gas-phase dissociative ionization e⁻ + RuCp(allyl) → RuCp⁺ + allyl + 2 e⁻ | PBE0-D3(BJ)//ωB97X-D3(BJ) (remark: not checked against measurements) | thermochemical threshold energy at 0 K: 9.53 eV
diamond cubic Si [Fd-3m], Rh on Si's site, net spin 1 μB at charge 0 and 0 μB at charge -1 | r2SCAN + one-dimensional multiphonon theory with HSE06 coupling (remark: from an extrapolated curve; other routes probably dominate; such values missed their lab check badly, and real capture can be far faster) | direct multiphonon capture cross-section at 300 K (hole capture at charge -1): 1.3e-20 cm²
wurtzite GaN [#186], complex formed by the gallium vacancy and boron at the gallium position, charge -3, atom: N with 3 Ga at 1.84 to 1.85 Å, 2.1 Å from the defect | r2SCAN ΔSCF (remark: such values missed their lab check) | core-level N 1s binding-energy shift (relative to the perfect crystal): -2.54 eV | initial-state part of the N 1s shift (relative to the perfect crystal): -2.60 eV | final-state (screening) part of the N 1s shift (relative to the perfect crystal): 0.06 eV
AlN [P63mc], wurtzite structure, in tension along [10-10], other stresses relaxed | r²SCAN | shortest Al-N distance (among the unstrained crystal's neighbours, at the highest stress): 1.91 Å | longest Al-N distance (among the unstrained crystal's neighbours, at the highest stress): 2.05 Å
free-standing rs-MgO(110) (bulk space group Fm-3m, thickness of 3 cation layers), pristine surface | HSE06 on r2SCAN+rVV10 geometries (remark: not checked against measurements; the k-mesh can miss a band edge) | ionisation energy (mean of both faces): 5.24 eV | electron affinity (mean of both faces): 2.55 eV | calculated band gap (counting any surface states): 2.68 eV
wurtzite AlN with Zn on 25% of the cation sites and W on 8.33% of the cation sites, stress-free, one quasi-random Al32Zn12W4N48 cell, lowest unconstrained path found for polarization reversal in 48 formula units | r²SCAN (remark: not checked against measurements) | switching barrier: 83.2 meV per formula unit
gas-phase dissociative electron attachment e⁻ + Nb(O)Me → NbO + CH3⁻ | CCSD(T)//ωB97X-D3(BJ) (remark: not checked against measurements; some of this molecule's thresholds have a large triples correction) | thermochemical threshold energy at 0 K: 2.49 eV
a-In-Zn-O (cation ratio In:Zn = 1:1), In atom (with a share of the trapped electrons; neighbours O at 2.05, 2.19 and 2.21 Å; nearest metal Zn at 2.64 Å; 4.04 Å from the defect) at interstitial H (charge -1; as a hydroxyl; nearest metals Zn at 2.4 Å, Zn at 2.6 Å, Zn at 2.7 Å, Zn at 2.7 Å and Zn at 2.9 Å) | LAK on r2SCAN geometries (remark: such values missed their lab check, which had only other elements; a learned potential made the glass; it may ionize in a larger cell; metals trap two of the electrons, and in HSE06 such forms are almost never as stable as charge +1; includes a lasting rearrangement of the glass) | quadrupole coupling C_Q of ¹¹⁵In: -438 MHz | field-gradient asymmetry η: 0.46
gas-phase dissociation Ti(NH2)2(NMe2)2⁺ → Ti(NH2)2(NMe2) + NMe2⁺ | ωB97M-V//ωB97X-D3(BJ) (remark: not checked against measurements; a ground state's spin is unsure; the ion is taken intact, though it has a lower isomer) | dissociation energy at 0 K: 4.93 eV
a-HfO2/a-SiO2 stack, Si atom (bonded to 3 O at 1.58 to 1.62 Å and 1 F at 1.63 Å; bonded to the added F; 1.4 Å into the amorphous SiO2 from the interface) at an O vacancy with added F (charge +1; 0.1 Å into the amorphous HfO2 from the interface) in a stack | HSE06 (remark: one small model of the interface) | intrinsic-atomic-orbital (IAO) charge of Si (ground state): 1.86 e
cubic diamond (C), interstitial magnesium atom | HSE06 (remark: this charge state isn't settled) | distance from the Mg atom to its nearest neighbour, C (charge -1): 1.82 Å | distance from the Mg atom to its nearest neighbour, C (charge -2): 1.81 Å
gas-phase reaction Bi(OiPr)3 → Bi(OH)(OiPr)2 + propene | ωB97M-V//PBE0-D3(BJ) (remark: not checked against measurements) | reaction enthalpy at 298 K: 63.2 kJ/mol | Gibbs energy of reaction at 298 K and 1 bar: 2 kJ/mol | Gibbs energy of reaction at 500 K and 1 bar: -41 kJ/mol | Gibbs energy of reaction at 700 K and 1 bar: -85 kJ/mol
adlayer of atomic N on N-terminated ε-TaN(10-11), 1.12 nm² surface supercell | RPBE//rev-vdW-DF2 (remark: not checked against measurements) | mean formation energy per adsorbate (0.9 per nm², against N2(g)): -1.22 eV | mean formation energy per adsorbate (3.6 per nm², against N2(g)): -1.14 eV | mean formation energy per adsorbate (4.5 per nm², against N2(g)): -0.75 eV
a-Ga-Zn-O (cation ratio Ga:Zn = 2:1), O atom (bonded to 3 Ga and 1 Zn; 2.96 Å from the defect) at interstitial H (charge +1; as a hydroxyl; nearest metals Ga at 2.4 Å, Ga at 2.5 Å, Zn at 2.8 Å, Zn at 2.9 Å and Zn at 3.3 Å) | HSE06 on r2SCAN geometries (remark: such values missed their lab check; a learned potential made the glass; includes a lasting rearrangement of the glass) | quadrupole coupling C_Q of ¹⁷O: 2.57 MHz
gas-phase dissociative electron attachment e⁻ + Sn(OH)(Me-amd) → Sn(Me-amd)⁻ (rearranged) + OH, Me-amd: N,N'-dimethylacetamidinato | r2SCAN-D4//ωB97X-D3(BJ) (remark: not checked against measurements; a ground state's spin is unsure) | thermochemical threshold energy at 0 K: 3.64 eV
pristine RuAl(110), surface Al atom (bonded to 6 Ru and 2 Al, and to O of the adsorbate; 0.1 Å above the adsorbate-free surface's top heavy atom) beside intact adsorbed CF3COOH, at a coverage of 1.00/nm² | RPBE ΔSCF on r2SCAN+rVV10 geometries (remark: its lab check passed, but had no case like this; its calibration, in a metal, may not carry over) | core-level Al 2p3/2 binding energy (from the Fermi level, calibrated to one measured line): 72.36 eV
F_O defect in melt-quenched amorphous InGaZnO4 (quench rate: 270 K/ps), on the oxygen site formerly bound to gallium at 1.87 Å, zinc at 2.03 and 2.05 Å and indium at 2.26 Å, Fermi energy at the conduction band edge, with respect to ½F2 and ½O2 | r²SCAN (remark: a learned potential made the glass; not checked against measurements; one site in one model; in a larger cell the conduction band may take its electrons; includes a lasting rearrangement of the glass) | formation energy (charge -1): 0.61 eV
hydrogenated amorphous carbon (a-C:H) with 36% H (modelled as C96H54), one Kr atom, at one cell's lowest site, centred 2.79 Å from the nearest atom of the undisturbed glass, closest contact Kr to H 2.81 Å, at rest | r2SCAN+rVV10 (remark: the glass is a bond-switching model) | Bader charge of Kr: 0.00 e | largest displacement of an atom of the glass: 0.12 Å | strain energy of the glass: 0.01 eV
F-covered Ir(111) at a coverage of 23.6 F atoms/nm², starting from the clean surface, surface unit cell of 0.76 nm² | r2SCAN+rVV10 (remark: a rebuilt layer, which a real surface needn't reach; from a provisional projection) | mean ICOHP of the intact back bonds to Ir before the modification (surface Ir bonded to 1 F of the added atoms): -1.53 eV | mean ICOHP of the intact back bonds to Ir after the modification (surface Ir bonded to 1 F of the added atoms): -1.54 eV
a-SiO2 with a surface OH coverage of 4.1 per nm², reaction O-[C3H9Si]* + HfCp(NMe2)3 → O-Hf(C5H5)(NMe2)2* + [C3H9Si]NMe2 (HfCp(NMe2)3 = (cyclopentadienyl)tris(dimethylamido)hafnium) at a full inhibitor layer of (dimethylamino)trimethylsilane (bound by SiMe3(NMe2) + H* → SiC3H9* + C2H7N; 2.8 per nm²), less one molecule per cell,, 1.45 nm² surface unit cell | r2SCAN+rVV10 (remark: one patch of a glass that a learned potential made; the slab has a lower form) | reacting Si-N distance at the transition state: 2.08 Å | reacting Hf-O distance at the transition state: 3.28 Å | reacting Si-O distance at the transition state: 2.02 Å | reacting Hf-N distance at the transition state: 2.22 Å
the gas-phase reaction Hf(OMe)3(OtBu) → Hf(OMe)3 + OtBu | CCSD(T)//PBE0-D3(BJ) (remark: not checked against measurements) | bond dissociation enthalpy at 298 K: 509.2 kJ/mol
gas-phase ligand-exchange reaction MoF6 + Si2H6 → MoHF5 + SiH3SiH2F | ωB97M-V//ωB97X-D3(BJ) | Eckart tunneling factor at the highest transition state (100 °C): 1 | Eckart tunneling factor at the highest transition state (200 °C): 1 | Eckart tunneling factor at the highest transition state (300 °C): 1 | Eckart tunneling factor at the highest transition state (400 °C): 1
ZrO2:Mn (Pca2₁, 9.38% cation-site substitution, 4.69% of O sites vacant for charge balance), 0 GPa, Zr29Mn3O61 quasirandom supercell, single configuration | PBEsol (remark: not checked against measurements; a more distorted form of the stress-free polar phase is lower) | lattice constant a: 5.209 Å | lattice constant b: 5.071 Å | lattice constant c: 5.080 Å
amorphous In-Ga-Zn oxide (In:Ga:Zn = 5:1:3), In atom (bonded to 5 O at 2.08 to 2.23 Å), defect-free, quenched sample 1 | HSE06 on r2SCAN geometries (remark: such values missed their lab check, which had only other elements; a learned potential made the glass) | quadrupole coupling C_Q of ¹¹⁵In: -166 MHz
reaction Rh(Me-amd)(CO)2* + H* → Rh(CO)2* + HMe-amd* on Al/Rh-terminated RhAl(110), HMe-amd: N,N'-dimethylacetamidine, Me-amd: N,N'-dimethylacetamidinate | rev-vdW-DF2 (remark: this method missed its lab check; the saddle is only one stage's, and another may be higher; DFT didn't follow the whole path) | activation barrier from the separately adsorbed reactants: 1.17 eV
the gas-phase dissociation HfH3⁺ → HfH2⁺ + H | ωB97M-V//ωB97X-D3(BJ) (remark: not checked against measurements) | dissociation energy at 0 K: 2.91 eV
a-Ta2O5 with a surface OH coverage of 4.7 per nm², bis(ethylcyclopentadienyl)ruthenium adsorbed on a full inhibitor layer of (dimethylamino)trimethylsilane (bound by SiMe3(NMe2) + H* → SiC3H9* + C2H7N; 3.9 per nm²), less one molecule per cell,, 1.27 nm² slab cell, gas phase at 10 Pa | transition-state theory on r2SCAN+rVV10 (remark: not checked against measurements; crowded by its periodic images; one patch of a glass that a learned potential made; the slab has a lower form; with estimated vibrations) | log10 of the equilibrium fractional coverage by the intact molecule, ignoring reactions (250 °C): -8.2
CH3C(CH2)CHC(CH2)CH2* → CH3C(CH)CHC(CH2)CH2* + H* on Ru(10-15) | optB88-vdW//rev-vdW-DF2 (remark: not checked against measurements) | reaction energy (each species adsorbed separately): 0.09 eV
H-covered Cu(110) at a coverage of 8.4 H atoms/nm², starting from the clean surface, removal of one surface atom as CuH(g), surface unit cell of 0.72 nm² | r2SCAN+rVV10 (remark: not checked against measurements; an upper bound) | removal energy (at the easiest site found, with any ligands taken from the surface): 3.99 eV
one S atom on free-standing graphene with a single C vacancy | transition-state theory on r2SCAN+rVV10 (remark: not checked against measurements; only between two bound sites, not for getting free; rough, by a factor of ten or more; no tunnelling) | log10 of the rate of crossing the barrier through the sheet in s⁻¹ (from where it lands, 25 °C): -27.6 | log10 of the prefactor for crossing the barrier through the sheet in s⁻¹ (from where it lands, 25 °C): 12.7 | log10 of the rate of crossing the barrier through the sheet in s⁻¹ (from where it lands, 400 °C): -5.1 | log10 of the prefactor for crossing the barrier through the sheet in s⁻¹ (from where it lands, 400 °C): 12.8
aqueous-phase scission of the silicon–nitrogen bond in Si(NH2)3-N(CH3)SiH3 (a molecular model for SiCN) by the OH⁻ ion, explicit solvation by 3 further H2O, 1 mol dm⁻³ etchant, associative mechanism as an alternative to the lowest route found | ωB97M-V/C-PCM//B3LYP-D4 (remark: this method missed its lab check; ωB97M-V's Si-N barriers are far below those from measured etch rates) | Gibbs energy barrier at 25 °C (largest rise from the reactants or any minimum reached first): 74.6 kJ/mol
third transition state in the aqueous cleavage of the Si-H bond of Si(SiH3)(SnH3)(OH)-H (a cluster model of SiGeSn) by OH⁻, 3 further explicit waters, etchant at 1 mol/L, associative path; at this point: H transfer | B3LYP-D4/C-PCM | Si-H distance (bond to the leaving group): 3.342 Å | magnitude of the imaginary frequency: 1059 cm-1